DFT results

bismuth aluminum fluoride (BiAlF₆) (space group R3̄), at a pressure of 8 GPa by PET-MAD-S 1.6 (machine-learned potential) (remark: without LO-TO splitting) → highest phonon wavenumber at q = 0 (without LO–TO splitting) 614 1/cm
intermetallic VRuCu₂ (space group P4/mmm) by SOGGA → volume 12 Å³ per atom
nickel indium antimonide (Ni₉In₂Sb) (space group P3̄m1) by HSEsol (remark: doubtful) → mixing enthalpy with respect to Pm3̄m Ni₃In and Pm3̄m Ni₃Sb -35.03 meV/atom
intermetallic CoNi₂Ag (space group R3̄m) by PBEsol+SOC → density of electronic states g(E) within roughly 0.2 eV on either side of the Fermi level 1.240 states/eV per atom, largest atomic spin magnetic moment 1.755 μ_B, maximum absolute site-resolved orbital moment m_orb 0.101 μ_B
zirconium vanadium carbide (Zr₂VC₃) (space group I4/mmm) by GGA-PBEsol → volume 11 Å³ per atom
ordered AlP₀.₅As₀.₅ (space group P4̄m2), [001] axis strained uniaxially by -1.2% by r2SCANh → calculated smallest valence-to-conduction band gap at the same k-point 2.201 eV
ordered Mg₀.₇₅Hg₀.₂₅Te (space group Pm) by TM (remark: doubtful: it includes the strain energy of another functional's geometry) → E_form -0.6 eV per atom
P3 Sb1 (space group R32), keeping the AsP₃ lattice by GGA-PBEsol → density of electronic states g(E) within roughly 0.2 eV on either side of the Fermi level 0.456 states/eV per atom, mean carrier speed at the Fermi energy 6.043 10⁵ m/s
As6 In7 P1 (space group R3m), [112̄0] axis strained uniaxially by +2% by r²SCAN (remark: without LO-TO splitting) → highest phonon wavenumber at q = 0 (without LO–TO splitting) 314 1/cm
In1 S1 Te1 (space group Cmcm), at a pressure of 4.5 GPa by r²SCAN → lowest ω_opt(Γ) (< 0 if imaginary) -27.29 1/cm
BaLa3Pd (space group Pm-3m), on the lattice of BaSr3Pd by LAK → density of electronic states g(E) within roughly 0.2 eV on either side of the Fermi level 2.187 states/eV per atom
Mg3ZnCd (space group Cm) by SCAN → calculated band gap 0.0 eV